We ran HSE06-D3(BJ)//r2SCAN+rVV10 on the etch step (*N)3Si(OH) + H2O(g) → (*N)2Si(OH)2 + *NH (H2O breaking the Si-N back bond, with a neighbouring group of the surface as the proton's relay) on a-Si₃N₄ with 4.3 NH₂/nm² and 4.3 NH/nm² (at the silicon atom that originally has one 1.65 Å Si-O bond and 1.74, 1.75 and 1.77 Å Si-N bonds, losing the 1.75 Å bond, 1.16 nm² per cell) (remark: not checked against measurements; one patch of a glass that a learned potential made; one site of one small amorphous model; the surface is metastable, as it has a lower form) and found that its adsorption energy ΔE_ads of the unreacted species (more negative = more strongly bound) is -0.56 eV and its E(product) − E(separated reactants) at the best site found is -0.68 eV.
When the ligand transfer F* + AlCl2(CH3) → Cl* + AlFCl(CH3), which hands Cl to a top Si atom (originally bonded to 3 O and 1 F) on α-cristobalite SiO2(101) with 4.9 F per nm² (1.63 nm² cell) is calculated with HSE06-D3(BJ)//r2SCAN+rVV10 (remark: not checked against measurements), the adsorption energy E_ads prior to reaction, with negative values for exothermic adsorption is -0.69 eV, the net reaction energy including product desorption, relative to the separated reactants is 0.25 eV, the energy of the adsorbed product state with respect to the separated reactants is -0.01 eV and the energy of the desorbed gaseous product relative to its adsorbed state is 0.26 eV.